Within harmonic transition-state theory on rev-vdW-DF2, Mo(C6H6)2(ads) → Mo(C6H6)(ads) + C6H6(ads) on Si-terminated t-MoSi2(112) (remark: this method missed its lab check on barriers; the path may rise further; only an estimate, as no saddle converged) is found to have a log10 of the forward rate constant in s⁻¹ (200 °C) of -8.3, a log10 of the forward rate constant in s⁻¹ (300 °C) of -4.6, a log10 of the forward rate constant in s⁻¹ (400 °C) of -1.9, a log10 of the backward rate constant in s⁻¹ (300 °C, per site at unit coverages) of -31.8 and a log10 of the reaction probability per collision from the gas (300 °C) of -12.9.
Within HSE06 hybrid DFT, Ru on Si's site in 3C-SiC (F-43m) (in its lowest form at each charge) (remark: not checked against measurements) is found to have a transition level above the valence band top at a hydrostatic volume change of -1.5% (+1/0) of 0.818 eV, a transition level above the valence band top at a hydrostatic volume change of +1.5% (+1/0) of 0.780 eV, a transition level above the valence band top at -2% biaxial strain in the (001) plane in the most favourable orientation (+1/0) of 0.793 eV, a transition level above the valence band top at +2% biaxial strain in the (001) plane in the most favourable orientation (+1/0) of 0.641 eV, a transition level above the valence band top at -1% strain under uniaxial stress along [110] in the most favourable orientation (+1/0) of 0.751 eV and a transition level above the valence band top at +1% strain under uniaxial stress along [110] in the most favourable orientation (+1/0) of 0.756 eV.
Within CCSD(T)//ωB97X-D3(BJ), the gas-phase ion-pair formation e⁻ + CHI2 → CHI⁺ + I⁻ + e⁻ (remark: not checked against measurements) is found to have a thermochemical threshold energy at 0 K of 8.00 eV.
the Ne–Zr pair (neutral atoms, isolated) (collision: head-on, energy: CM frame, electronic state: lowest found) was studied in scalar-relativistic Hartree-Fock (remark: not checked against measurements), where its distance of closest approach (at 1000 eV) equals 0.4682 Å and its distance of closest approach (at 3000 eV) equals 0.3054 Å.
the initially bare (10-10) surface of wurtzite ZnO, with 4.5 nm⁻² O each replaced by 2 Cl (1.34 nm² surface cell) was studied in r2SCAN+rVV10 (remark: a rebuilt layer, which a real surface needn't reach), where its shift of the vacuum level from the unmodified surface (against the potential deep in the slab) equals 0.69 eV.
The reaction aniline → NHPh* + H* (by N-H scission) on bare copper(100) (1.01 nm² surface unit cell, gas-phase pressure of 10 Pa) was studied in transition-state theory on optB88-vdW//r2SCAN+rVV10 (remark: r2SCAN+rVV10 missed its lab check on sticking probabilities; assumes that the H is carried off), where its log10 of the net rate per site in s⁻¹, ignoring competing reactions (150 °C) equals -2.2, its log10 of the net rate per site in s⁻¹, ignoring competing reactions (250 °C) equals -1.9, its log10 of the net rate per site in s⁻¹, ignoring competing reactions (350 °C) equals -1.7 and its log10 of the net rate per site in s⁻¹, ignoring competing reactions (450 °C) equals -1.5.
Within RPBE, the jump of one host Al atom into a neighboring Al vacancy in Al2Ti (Cmmm) (2.88 Å jump with fractional vector 0, -0.17, 0.5, from the 2b Al site to the 4j Al site, with the a axis shorter than b) (remark: not checked against measurements) is found to have an energy barrier of 0.99 eV and an energy barrier of the reverse jump of 1.52 eV.
An O atom (bonded to 3 In and 1 Ga at 1.91 to 2.40 Å) in non-crystalline InGaZnO4 (defect-free, melt-quenched sample 8) was studied in HSE06 on r2SCAN geometries (remark: such values missed their lab check; a learned potential made the glass), where its quadrupole coupling C_Q of ¹⁷O equals 4.00 MHz.
Within r2SCAN+rVV10, Hf0.5Zr0.5O2 + 6.25 at.% Sc (cation basis), orthorhombic Pbca, antipolar, with 1.56% of O sites empty to balance the dopant charge (stress-free, Hf15Zr15Sc2O63 SQS supercell, one configuration) is found to have an effective coordination number of Sc of 6.3, a mean bond length of Sc of 2.141 Å, an effective coordination number of Hf of 6.8, a mean bond length of Hf of 2.131 Å, an effective coordination number of Zr of 6.7 and a mean bond length of Zr of 2.144 Å.
the surface reaction CH2C(O)CHC(CH2)O_ads → CH2C(CH)O_ads + CH2CO_ads over Ru(10-15) was studied in rev-vdW-DF2 (remark: this method missed its lab check), where its activation barrier from the adsorbed reactant equals 1.11 eV.
thermal atomic layer deposition of Rh on Rh(211) using [RhCl(PF3)2]2 and Si2H6 (doses: 10 Pa for 2 s then 100 Pa for 10 s, with 5 s purges) was studied in a mean-field microkinetic model on optB88-vdW//rev-vdW-DF2 (worse than guessing on published processes) (remark: this model missed its lab check; every site acts as a step edge in the model; some by-products' volatility is assumed; saturation is unsure, as dense layers rebuild the surface; unlimited, CVD-like growth from an endless supply of gas, with solid Rh2Si favoured), where its net Rh growth per cycle (100 °C) equals 42 atoms/nm² and its net Rh growth per cycle (200 °C) equals 43 atoms/nm².
One NH3 molecule in amorphous SiO2 of ordinary density, built by bond switching (at one cell's bottleneck, in a ring of 9 Si and 9 O atoms, centred 2.46 Å from the nearest atom of the undisturbed glass, closest contact H to O 2.33 Å) was studied in transition-state theory on r2SCAN+rVV10 (remark: not checked against measurements; the glass is a bond-switching model; uncertain by an order of magnitude or more; a real film may be far more permeable), where its log10 of the permeability in mol/(m s Pa) (that cell's, dilute gas, 200 °C) equals -16.5, its log10 of the permeability in mol/(m s Pa) (that cell's, dilute gas, 400 °C) equals -16.0 and its log10 of the permeability in mol/(m s Pa) (that cell's, dilute gas, 900 °C) equals -15.3.
Within r2SCAN+rVV10, one Mo adatom on Mo(110) with substitutional Cr at x = 0.25 in the first atomic layer (remark: not checked against measurements; the added element's arrangement is assumed) is found to have a hopping diffusion barrier in the easiest direction of 0.823 eV and a barrier for exchange with a surface atom of 2.058 eV.
Within RPBE-D3//r2SCAN+rVV10, AlCl3 adsorbed on hydroxylated bixbyite Y2O3(111), with 3.1 bridging OH per nm² (coverage 0.52 per nm², intact) (remark: not checked against measurements; counts from the monomer, though the vapour can be largely dimers) is found to have an adsorption energy (negative if bound) of -3.57 eV.
The basal 30° Shockley partial in AlN (P63mc) (Burgers vector 1/3⟨1-100⟩, line along ⟨11-20⟩, glide plane (0001), core structure: Al core: glide set, with its core atoms paired along the line; N core: glide set, unreconstructed, dipole array with cores 14 Å apart) was studied in r2SCAN meta-GGA (remark: not checked against measurements), where its prelogarithmic elastic factor equals 0.226 eV/Å and its excess volume per unit length (mean of the Al and N cores) equals 1.7 Å³/Å.
Within scalar-relativistic r2SCAN, the As–Tl pair (neutral atoms, isolated) (lowest electronic state found, positive when Tl carries the partial positive charge) is found to have a dipole moment (2.4 Å apart) of 2.40 D.